Computed values

Compound; Space group; Case; Theory; Result
cubic cobalt metal; Fm3̄m; solute Al on the (111) surface, substitutional Al in the topmost Co layer at the base of a close-packed step (type B, triangular microfacet), Al–Al spacing 7.3 Å along the step, unreconstructed vicinal (332) with 11.3 Å terraces; DFT-PBEsol; "Δz above the unrelaxed step-edge atoms -1.94 Å; in-plane offset Δx from the unrelaxed step edge in the step-down direction 0.78 Å; minimum Al-Co distance 2.45 Å"
Ir; Fm-3m; adsorbed atomic H on the (111) surface, unreconstructed, with the B step (close-packed, with a triangular microfacet), on the vicinal (332) surface with terraces 12.5 Å wide, one H per 8.1 Å of step, with H at the step, bonded to 2 Ir of the step's edge; DFT-PBEsol; "Δz above the unrelaxed step-edge atoms 0.93 Å; in-plane offset Δx from the unrelaxed step edge in the step-down direction 0.35 Å; minimum H-Ir distance 1.78 Å"
hexagonal elemental ruthenium; P6₃/mmc; adsorbed atomic Br on the (0001) surface, unreconstructed, with the B step (close-packed, with a triangular microfacet), on the vicinal (01-19) surface with terraces 10.5 Å wide on average, between A and B steps in turn, one Br per 8.1 Å of step, with Br at the step, bonded to 1 Ru of the step's edge and 1 Ru of the terrace; DFT-PBEsol; "Δz above the unrelaxed step-edge atoms 0.35 Å; in-plane offset Δx from the unrelaxed step edge in the step-down direction 2.42 Å; minimum Br-Ru distance 2.53 Å"
cubic copper; Fm3̄m; solute Sb on the (100) surface, (9 1̄ 1) vicinal slab, no reconstruction, steps ∥ [011], terraces 11.4 Å across, 1 step-bound Sb adatom/7.6 Å of step; DFT-PBEsol; "Δz above the unrelaxed step-edge atoms 0.15 Å; in-plane offset Δx from the unrelaxed step edge in the step-down direction 2.54 Å; minimum Sb-Cu distance 2.61 Å"